DFT results

| Crystal | System | Functional | Saddle-point distance R(Si···O) of the bond formed in the reaction [angstrom] | Saddle-point distance R(H···Hf) of the bond formed in the reaction [angstrom] | TS bond length of the scissile Si-H bond [angstrom] | Lower limit of the transition-state imaginary vibrational frequency [cm-1] |
|---|---|---|---|---|---|---|
| clean monoclinic HfO₂ (-111) surface | reaction SiH4 → SiH3* + H* (dissociative adsorption), computational cell spanning 1.31 nm^2 | r2SCAN+rVV10 | 1.66 | 1.90 | 2.22 | 273 |